## Ba-Pt-In compound BaPt2In (P6_3/mmc)
MACE-MPA-0 (machine-learned potential) results
lowest zone-center optical phonon frequency (negative if imaginary): 27.51 cm^-1

## stannite-type Cu2HgGeS4, platinum dopant on a copper site (Pt(Cu)), 25% Pt
r2SCAN+D3(BJ) results
computed occupied-unoccupied gap: 0.000 eV

## K2SCl6 (C2/m), (001) slab, 11.1 Å film
r2SCAN+D3(BJ) results
electron affinity (EA): 4.22 eV

## Y2FeC2 (C2/m)
DFT-PBEsol results
near-Fermi-level density of states (DOS, window half-width ≈ 0.4 eV): 0.629 states/eV per atom
degree of spin polarisation around E_F: 7.64 %
highest spin moment of any atom: 0.602 μ_B